Computed values

Within DFT-r2SCAN, Ba4Y3LuO10 (Cm) (-1% biaxial strain in the (010) plane) is found to have a theoretical E_g of 3.08 eV. Within DD-PBE0, BaClPSr (R3m) is found to have a theoretical E_g of 2.36 eV. Within DFT-PBEsol, KRb3Se2 (P-4m2) (with the lattice vectors of Rb3KS2) is found to have a theoretical E_g of 1.97 eV. Within HISS, BrCl2K (P6_3/mmc) (with the lattice vectors of RbBrCl2) is found to have a theoretical E_g of 4.39 eV. Within DFT-HSE06, MgO2Zn (P3m1) ((4,4) superlattice) is found to have a theoretical E_g of 3.00 eV. Experimentally, Mg0.5Zn0.5O (alloy) has a band gap of 4.5 eV (film). Within HSE12s+SOC, BHf2Se MAX phase (with the lattice vectors of Hf2CSe) is found to have a theoretical E_g of 0.00 eV. Within DFT-HSE06, FeNbW (Imma) is found to have a theoretical E_g of 0.00 eV. S2SeTeZn4 (Cm) (with the lattice vectors of Sn4S2SeTe) was studied in M11, where its theoretical E_g equals 6.58 eV.